compound, symmetry, case, functional, remark, result
hexagonal CsBrF2, "P6_3/mmc, hexagonal", -, LDA, -, ε∞ (isotropic average) 2.364; direction-averaged n(0) 1.538; birefringence Δn (ne − no) 0.174
tetragonal TiCdCu2S4, "I-42m, tetragonal", -, N12, doubtful, ε∞ (isotropic average) 9.665; direction-averaged n(0) 3.109
rhombohedral Sn2PAs, "R3m, rhombohedral", -, GGA-PBEsol, doubtful, ε∞ (isotropic average) 11.23; direction-averaged n(0) 3.352
orthorhombic MgCaSr2O4, "Cmmm, orthorhombic", -, HLE16, -, ε∞ (isotropic average) 3.254; direction-averaged n(0) 1.804
trigonal Ti2HfSiC4, "P3m1, trigonal", +1.6% biaxial strain in the (0001) plane, r²SCAN, doubtful, ε∞ (isotropic average) 14.09; direction-averaged n(0) 3.753
rhombohedral Ga3PO7, "R3m, rhombohedral", -, r²SCAN+D4, -, ε∞ (isotropic average) 3.203; direction-averaged n(0) 1.790; birefringence Δn (ne − no) 0.015
tetragonal TlAgGeSe4, "I-4, tetragonal", on the lattice of AgInGeSe4, r²SCAN, doubtful, ε∞ (isotropic average) 9.792; direction-averaged n(0) 3.129
triclinic BeMgCsCl5, "P1, triclinic", -, r²SCAN, -, ε∞ (isotropic average) 2.456; direction-averaged n(0) 1.567
orthorhombic Al5PAsSb3, "Imm2, orthorhombic", -, GGA-PBEsol, doubtful, ε∞ (isotropic average) 10.98; mean phonon thermal conductivity κph at a temperature of 300 K 19.39 W m-1 K-1; Tr(κL)/3 at 300 K with zero isotopic mass variance 19.58 W m-1 K-1; direction-averaged n(0) 3.314
hexagonal GaInZn4O7, "P6_3/mmc, hexagonal", +2% uniaxial strain along [1-100], GGA-PBEsol, doubtful, ε∞ (isotropic average) 4.821; direction-averaged n(0) 2.196
rhombohedral MgS2, "R-3m, rhombohedral", -, r²SCAN, -, ε∞ (isotropic average) 5.383; direction-averaged n(0) 2.320
cubic CoPSe (cobalt phosphoselenide), "P2_13, cubic", -, GGA-PBEsol, doubtful, ε∞ (isotropic average) 23.84; direction-averaged n(0) 4.882